According to r2SCAN, Mo₃CrN₄ (space group No. 6) has a shear modulus G of 212 GPa and an elastic modulus of 521 GPa.
At the r2SCAN level, Ga₃AgIr₂Th₃ (space group No. 189) shows a volumetric mass density of 12.14 g/cm^3, an E_compound − E_competing phases of 22 meV/atom, a crystal binding energy relative to isolated atoms of 5.62 eV atom⁻¹ and a D(EF) of 0.30 per eV per atom.
At the r2SCAN level, GdCeAs (space group No. 139) shows a formation energy per atom of -1.17 eV atom⁻¹.
At the PBE level, Cr₃KTe₃ (space group No. 176) shows a theoretical electronic band gap of 0.00 eV.